Simulation summary

ordered Sc0.5In0.5N [R-3m], (11-20) facet, 4.9 Å thick layer
functional: PBEsol
work function: 4.04 eV